First-principles data

compound; case; theory; remark; result
clean TiN(100); "reaction [C4H9S]* + MoO2Br2 → Br* + [C4H9S]MoO2Br* at a full inhibitor layer of butanethiol (bound by BuSH → C4H9S* + ½ H2; 5.6 per nm²), less one molecule per cell,, 1.78 nm² surface unit cell, gas-phase pressure of 10 Pa"; transition-state theory on rev-vdW-DF2//r2SCAN+rVV10; "not checked against measurements; a higher saddle may lie on the way; from a constrained structure, not a true saddle; in the adsorbed product the ligand only bridges to the surface; its electronic state is in doubt; other bonds change too; the product can fall back, so it assumes a further step that takes 1 s; the reference layer relaxed to a lower form; the top may be a constrained point on the way into the layer; with estimated vibrations"; "lg(r_net / s⁻¹) per site, competing pathways excluded, T = 250 °C -4.8; lg(r_net / s⁻¹) per site, competing pathways excluded, T = 400 °C -4.1; lg(r_net / s⁻¹) per site, competing pathways excluded, T = 550 °C -5.4"
amorphous Si3N4 with 4.3×10¹⁴ cm⁻² NH2 and 4.3×10¹⁴ cm⁻² NH; "reaction C4H7O2* + H* → C3H8 + CO2* at a full inhibitor layer of butanoic acid (bound by nPrCOOH + NH2* → C4H7O2* + NH3; 4.3 per nm²), supercell area of 1.16 nm²"; transition-state theory on optB88-vdW//r2SCAN+rVV10; "r2SCAN+rVV10 missed its lab check on layers' densities and losses; its edge-sharing tetrahedra may be unusually reactive; one patch of a glass that a learned potential made; the loss may only thin the layer; the slab has a lower form"; "lg(r_net / s⁻¹) per site, competing pathways excluded, T = 150 °C -27.0; lg(r_net / s⁻¹) per site, competing pathways excluded, T = 250 °C -19.3; lg(r_net / s⁻¹) per site, competing pathways excluded, T = 350 °C -14.1; lg(r_net / s⁻¹) per site, competing pathways excluded, T = 450 °C -10.3"
bare cobalt(0001); "reaction [C2H3O2]* + Hf(NMe2)4 → NMe2* + [C2H3O2]Hf(NMe2)3* (Hf(NMe2)4 = tetrakis(dimethylamido)hafnium) at a full inhibitor layer of acetic acid (bound by AcOH → C2H3O2* + ½ H2; 6.8 per nm²), 1.47 nm² surface unit cell, gas-phase pressure of 10 Pa"; transition-state theory on rev-vdW-DF2//r2SCAN+rVV10; "not checked against measurements; from a constrained structure, not a true saddle; the final products' energy is unknown; with estimated vibrations"; "lg(r_net / s⁻¹) per site, competing pathways excluded, T = 150 °C -39.0; lg(r_net / s⁻¹) per site, competing pathways excluded, T = 250 °C -32.6; lg(r_net / s⁻¹) per site, competing pathways excluded, T = 350 °C -28.2"
(0001) face of 4H-SiC with a single hydrogen atom on every outermost silicon; reaction Si-H* + HfCl4 → Si-HfCl3* + HCl, 0.98 nm² surface unit cell, gas-phase pressure of 10 Pa; transition-state theory on HSE06-D3(BJ)//r2SCAN+rVV10; "r2SCAN+rVV10 missed its lab check on sticking probabilities; on the hexagonally stacked one of this polytype's two terraces; with estimated vibrations"; "lg(r_net / s⁻¹) per site, competing pathways excluded, T = 150 °C -25.9; lg(r_net / s⁻¹) per site, competing pathways excluded, T = 250 °C -21.1; lg(r_net / s⁻¹) per site, competing pathways excluded, T = 350 °C -17.7; lg(r_net / s⁻¹) per site, competing pathways excluded, T = 450 °C -15.3"
amorphous SiO2 with 4.1 OH per nm²; "reaction O-H* + HfCp2Cl2 → O-Hf(C5H5)Cl2* + CpH (HfCp2Cl2 = dichlorobis(cyclopentadienyl)hafnium) at a full inhibitor layer of (dimethylamino)trimethylsilane (bound by SiMe3(NMe2) + H* → SiC3H9* + C2H7N; 2.8 per nm²), 1.45 nm² cell, gas at 10 Pa"; transition-state theory on HSE06-D3(BJ)//r2SCAN+rVV10; "not checked against measurements; a higher saddle may lie on the way; a spectator ligand has slipped on or left its metal; one patch of a glass that a learned potential made; the slab has a lower form; with estimated vibrations"; "lg(r_net / s⁻¹) per site, competing pathways excluded, T = 150 °C -43.7; lg(r_net / s⁻¹) per site, competing pathways excluded, T = 250 °C -35.9; lg(r_net / s⁻¹) per site, competing pathways excluded, T = 350 °C -30.7"
OH-terminated amorphous HfO2 (6.7 OH nm⁻²); "reaction O-H* + Hf(NMe2)4 → O-Hf(NMe2)3* + HNMe2 (Hf(NMe2)4 = tetrakis(dimethylamido)hafnium) at a full inhibitor layer of (diethylamino)trimethylsilane (bound by SiMe3(NEt2) + H* → SiC3H9* + C4H11N; 2.5 per nm²), less one molecule per cell,, 1.19 nm² surface unit cell, gas-phase pressure of 10 Pa"; transition-state theory on optB88-vdW//r2SCAN+rVV10; "not checked against measurements; from a constrained structure, not a true saddle; includes a rearrangement of the surface; one patch of a glass that a learned potential made; the top may be a constrained point on the way into the layer; with estimated vibrations"; "lg(r_net / s⁻¹) per site, competing pathways excluded, T = 150 °C 4.1; lg(r_net / s⁻¹) per site, competing pathways excluded, T = 250 °C 3.9; lg(r_net / s⁻¹) per site, competing pathways excluded, T = 350 °C 2.9"
bare tungsten(110); "reaction Mo(MeCp)(CO)2(NO) → O* + C8H7MoNO2* (Mo(MeCp)(CO)2(NO) = dicarbonyl(methylcyclopentadienyl)(nitrosyl)molybdenum) at a full inhibitor layer of butanethiol (bound by BuSH → C4H9* + S* + ½ H2; 2.7 per nm²), 1.48 nm² surface unit cell, gas-phase pressure of 10 Pa"; transition-state theory on optB88-vdW//r2SCAN+rVV10; "not checked against measurements; from a constrained structure, not a true saddle; its electronic state is in doubt; the inhibitors move aside, over an unknown barrier; the top may be a constrained point on the way into the layer; with estimated vibrations"; "lg(r_net / s⁻¹) per site, competing pathways excluded, T = 150 °C -1.6; lg(r_net / s⁻¹) per site, competing pathways excluded, T = 250 °C -1.7; lg(r_net / s⁻¹) per site, competing pathways excluded, T = 350 °C -1.7"
OH-terminated amorphous Al2O3 (7.2 OH nm⁻²); reaction Si3H8 → SiH(SiH3)2* + H*, 1.11 nm² surface unit cell, gas-phase pressure of 10 Pa; transition-state theory on r2SCAN+rVV10; "this method missed its lab check on sticking probabilities; a higher saddle may lie on the way; a product has no bond to the surface, and might desorb; includes a surface proton's move; one patch of a glass that a learned potential made; the product can fall back, so it assumes a further step that takes 1 s; the slab has a lower form; with estimated vibrations"; "lg(r_net / s⁻¹) per site, competing pathways excluded, T = 150 °C -12.7; lg(r_net / s⁻¹) per site, competing pathways excluded, T = 250 °C -13.1; lg(r_net / s⁻¹) per site, competing pathways excluded, T = 350 °C -13.4; lg(r_net / s⁻¹) per site, competing pathways excluded, T = 450 °C -13.6"